## a-SiO2 (4.1 F/nm²), etch step (*O)2SiF2 + HF(g) + NH3(g) → (*O)SiF3 + *OH + NH3(g) (HF breaking the Si-O back bond, with NH3 as the proton's relay; once the site has reacted with 1 HF), at the Si atom initially bonded to two F (1.56, 1.57 Å) and two O (1.60, 1.60 Å), 1.60 Å bond cleaved, 1.45 nm² surface cell
HSE06-D3(BJ)//r2SCAN+rVV10 with a ωB97M-V cluster correction results
remark: r2SCAN+rVV10 missed its lab check on barriers; one patch of a glass that a learned potential made; one site of one small amorphous model; the surface is metastable, as it has a lower form
Ea from an intermediate: 0.37 eV
transition-state energy relative to the separated reactants: -0.93 eV
reverse barrier from an intermediate: 0.50 eV
overall Ea (max. rise from any state to a later one, incl. desorption): 0.80 eV

## H-terminated Ge(111) (one H per surface Ge atom), etch step (*Ge)2GeF2 + HF(g) + H2O(g) → (*Ge)GeF3 + *GeH + H2O(g) (HF breaking the Ge-Ge back bond, with H2O as the proton's relay; once the site has reacted with 1 HF), A_cell = 1.25 nm²
RPBE//r2SCAN+rVV10 results
remark: r2SCAN+rVV10 missed its lab check on barriers; a lower path may exist
barrier height ΔE‡ above the adsorbed pre-reaction complex: 2.22 eV
transition-state energy relative to the separated reactants: 1.78 eV
backward barrier from the surface-bound products: 1.42 eV

## clean InN(0001)-2×2 with In adatoms, reaction PH3(g) → PH2* + H* (dissociative adsorption; PH2 goes to the In rest atom and H to the In adatom) at an adatom and the nearest rest atom (bare In and bare In), 1.30 nm² cell
r2SCAN+rVV10 results
remark: this method missed its lab check on barriers; its electronic state is in doubt; the surface has already gained unpaired spins
ΔE‡ (from the adsorbed state): 0.74 eV

## F-terminated Si(100)-(2×1) (one F per dimer atom), etch step (*Si)2(*SiF)SiF + CF3(g) → (*Si)(*SiF)SiF(CF3) + *Si• (CF3• breaking the Si-Si back bond), A_cell = 1.18 nm²
rev-vdW-DF2//r2SCAN+rVV10 results
remark: r2SCAN+rVV10 missed its lab check on barriers; a lower path may exist; for an etchant aimed at that atom, though a free one may go elsewhere; semilocal DFT tends to lower or remove radicals' barriers
barrier height ΔE‡ above the adsorbed pre-reaction complex: 0.38 eV
transition-state energy relative to the separated reactants: 0.18 eV
back-reaction barrier: 0.88 eV
largest energy rise from any state to a later one on the reaction profile (overall barrier): 0.38 eV

## non-crystalline Si3N4 with areal densities of 4.3 fluorine atoms/nm² and 4.3 NH groups/nm², etch step (*N)SiF3 + HF(g) + H2O(g) → *NH + H2O(g) + SiF4(g) (HF breaking the last Si-N back bond, with H2O as the proton's relay; once the site has reacted with 2 HF), Si center with bond distances of 1.57, 1.57 and 1.58 Å to F and 1.68 Å to N before reaction, 1.68 Å bond cleaved, 1.16 nm² simulation cell
rev-vdW-DF2//r2SCAN+rVV10 results
remark: r2SCAN+rVV10 missed its lab check on barriers; a higher saddle may lie on the way; its edge-sharing tetrahedra may be unusually reactive; one patch of a glass that a learned potential made; one site of one small amorphous model; the reference surface relaxed to a lower form; the surface is metastable, as it has a lower form
barrier height ΔE‡ above the adsorbed pre-reaction complex: 1.03 eV
transition-state energy relative to the separated reactants: -0.04 eV
backward barrier from the surface-bound products: 1.48 eV
overall Ea (max. rise from any state to a later one, incl. desorption): 1.14 eV

## hydroxylated m-HfO2(-111) with 2.3 terminal OH, 2.3 bridging OH and 2.3 H2O per nm², reaction O-H* + BCl3 → O-BCl2* + HCl (first ligand exchange), A_cell = 1.31 nm²
HSE06-D3(BJ)//r2SCAN+rVV10 results
remark: r2SCAN+rVV10 missed its lab check on barriers; a lower path may exist; other bonds change too
intrinsic activation energy (adsorbed state to transition state): 1.24 eV
transition-state energy relative to the separated reactants: -1.09 eV

## clean rutile GeO2(110) surface, etch step CF4(g) → CF3 (on 1 O) + F (on 1 Ge) (CF4 breaking its C-F bond), A_cell = 1.07 nm²
HSE06-D3(BJ)//r2SCAN+rVV10 results
remark: not checked against measurements; sensitive to the slab's thickness
barrier height ΔE‡ above the adsorbed pre-reaction complex: 2.15 eV
transition-state energy relative to the separated reactants: 1.86 eV
back-reaction barrier: 3.22 eV
largest energy rise from any state to a later one on the reaction profile (overall barrier): 2.15 eV